First-principles data

- K2Zr6O13 in C2/m: r2SCAN shifted to the HSE06 gap static index of refraction (electronic only) 1.87, high-frequency dielectric constant ε∞ 3.51, refractive index at a wavelength of 589 nm 1.90, long-wavelength birefringence 0.078, optical birefringence at 589 nm 0.084, reciprocal dispersive power 40
- Ca-Pt-Ga compound Ca2Pt3Ga in R-3m, rhombohedral: r2SCAN 450 nm reflectance 52 %, 550 nm reflectance 65 %, 633 nm reflectance 68 %, 650 nm reflectance 68 %